Within HISS, interstitial Pt in alpha-Al2O3 (R-3c) (net spin 1 μB at charge +3 and 0 μB at charge +2) (remark: the same atoms are lower as another defect; such values missed their lab check) is found to have a vertical emission energy for radiative capture of an electron by the defect in charge state +3 of 4.29 eV, a vertical optical ionization energy, electron to the conduction band, initial charge state +2 of 7.73 eV, a vertical emission energy for radiative capture of a hole by the defect in charge state +2 of 1.71 eV and a vertical absorption energy for exciting a valence band electron to the defect at charge +3 of 5.15 eV. The etch step CCl4(g) → CCl3 (on 1 Ir) + Cl (on 1 Ir), where the CCl3 is held only through its Cl, with no bond from its C to the surface (CCl4 breaking its C-Cl bond) on IrO2(110) at zero adsorbate coverage (1.20 nm² cell) was studied in r2SCAN+rVV10 (remark: not checked against measurements; a far lower form of the product probably exists), where its energy of the product relative to the separated reactants equals -1.82 eV. Within a mean-field microkinetic model on rev-vdW-DF2 (worse than guessing on published processes), thermally activated ALD of Ir on iridium (100) with an Ir(hexafluoroacetylacetonato)(CO)2 half-cycle followed by the NH3 half-cycle (doses: 10 Pa for 2 s then 100 Pa for 10 s, with 5 s purges, hfac: hexafluoroacetylacetonate) (remark: this model missed its lab check; the model has no sink for the precursor's carbon, so any that stays limits growth; no growth of Ir, with solid C favoured; that may be false, as this functional puts deposition too far uphill) is found to have a net growth per cycle (GPC) of Ir at 100 °C of 0.00 atoms/nm², a net growth per cycle (GPC) of Ir at 200 °C of 0.00 atoms/nm² and a net growth per cycle (GPC) of Ir at 300 °C of 0.016 atoms/nm². An ordered monolayer of the carboxylic acid C5H10O2 (R-COOH → RCOO* + ½ H2, R = butyl) on bare (111)-oriented aluminum surface (3.63 molecules per nm², 1 per cell) was studied in rev-vdW-DF2 (remark: not checked against measurements), where its work function of the surface without the monolayer equals 4.25 eV. the reaction CH3OH* → CH2OH* + H* on Ru(10-15) precovered with 0.6 cymene per nm² (1.69 nm² cell, cymene: p-cymene) was studied in r2SCAN+rVV10//rev-vdW-DF2 (remark: the same calculation in rev-vdW-DF2 missed its lab check on clean surfaces' barriers; the search may have missed a lower arrangement of the layer), where its activation energy from the adsorbed reactant equals 0.32 eV and its Ea,rev (from separately adsorbed products) equals 1.04 eV. Within PBEsol ΔSCF on r2SCAN geometries, the Zr_{Hf}-Li_{i} complex in monoclinic hafnium oxide (charge +1, atom: Li with 5 O at 1.81 to 2.17 Å and 3 Hf at 2.43 to 2.84 Å, part of the defect) (remark: such values missed their lab check, which had only other elements) is found to have a ΔEB(Li 1s) relative to Li_Hf (q = -3) of 1.07 eV. Within B3LYP-D4/C-PCM, the third transition state in the aqueous cleavage of the Si-O bond of Si(OH)3-OH by H3PO4 (4 further explicit waters, etchant at 1 mol/L, associative path; at this point: Si-O breaks) is found to have a distance between the central Si and the leaving O of 2.266 Å and a magnitude of the imaginary frequency ν‡ of 96 1/cm. the first transition state in the aqueous cleavage of the In-O bond of In(OH)2(H2O)-OSi(OH)3 (a cluster model of a silicate of In) by HF (3 further explicit waters, etchant at 1 mol/L, a path on which the metal first binds the new group; at this point: In-F forms) was studied in B3LYP-D4/C-PCM, where its magnitude of the imaginary frequency ν‡ equals 99 1/cm.